First-principles data

| Formula | Symmetry | Theory | Surface energy γ [J/m^2] |
|---|---|---|---|
| (11-1)-oriented monoclinic V-Ni compound VNi5 surface | P2/m | r²SCAN | 2.18 |
| (10-17)-oriented rhombohedral PaLaB4C2 surface | R-3m | r²SCAN | 1.67 |